Calculated properties

[optB86b-vdW] Pt4S2Se3Te3 in Pm (remark: doubtful: it includes the strain energy of another functional's geometry): heat of formation = -0.37 eV per atom
[r²SCAN] monoclinic intermetallic YAu4 in #12: heat of formation = -0.63 eV per atom
[PBEsol] monoclinic strontium magnesium oxide (SrMg4O5) in #12: heat of formation = -2.69 eV per atom
[HSE06] monoclinic molybdenum germanide (Mo2Ge3) in #12 (remark: doubtful: it includes the strain energy of another functional's geometry): heat of formation = 0.09 eV per atom
[SOGGA] monoclinic ordered Mg0.5Cd0.5Te0.25S0.75 in #8: heat of formation = -0.80 eV per atom
[MACE-MPA-0 (machine-learned potential)] orthorhombic intermetallic Pd2PtNi5 in #65: heat of formation = 0.01 eV per atom
[HSE06] Ba3Al4 in Immm (remark: doubtful: it includes the strain energy of another functional's geometry): heat of formation = -0.18 eV per atom
[r²SCAN] Pb3CdSnS5 in R3m: heat of formation = -0.62 eV per atom
[r²SCAN] sphalerite ZnTe: heat of formation = -0.57 eV per atom [experiment: formation enthalpy -30 kcal/mol (298 K)]
[HSE06] Ir4Rh4Ni in I4/mmm (remark: doubtful: it includes the strain energy of another functional's geometry): heat of formation = 0.03 eV per atom
[PET-MAD-S 1.6 (machine-learned potential)] orthorhombic Sn3Si6C in #44: heat of formation = 0.37 eV per atom
[r2SCAN+D3(BJ)] monoclinic ordered HfS1.5Te0.5 in #12, two-dimensional crystal, 1 layer: heat of formation = -1.57 eV per atom
[r²SCAN] orthorhombic zirconium aluminum nitride (Zr3AlN) in #63: heat of formation = -1.11 eV per atom
[HSE06] SrLaGaO4 in I4mm: heat of formation = -2.81 eV per atom
[r2SCAN+rVV10] rhombohedral intermetallic HgSnBi2 in #166 (remark: doubtful: it includes the strain energy of another functional's geometry): heat of formation = 0.11 eV per atom
[PET-MAD-S 1.6 (machine-learned potential)] orthorhombic ordered Cd0.2Hg0.6Zn0.2Se in #44: heat of formation = -0.47 eV per atom